DFT results

perturbation theory (r²SCAN) run on CuSiPS [Pca21], temperature: 300, bands: hse06, carriers: holes, doping: 19 finished: ε_∞ used in AMSET = 9.8